crystal  system  functional  remark  isotropic ⁶⁷Zn hyperfine coupling a [MHz]  axial ⁶⁷Zn hyperfine coupling b (A∥ = a + 2b) [MHz]
ZnO  Ag on the Zn site, charge +1, spin 1, about Cs symmetry, nucleus: Zn with 4 O at 1.95 to 2.01 Å, 3.41 Å from the atom with the most spin, mean of 2 alike  r2SCAN on HSE06 geometries  the isotropic part lacks core polarization  -5.77  -0.76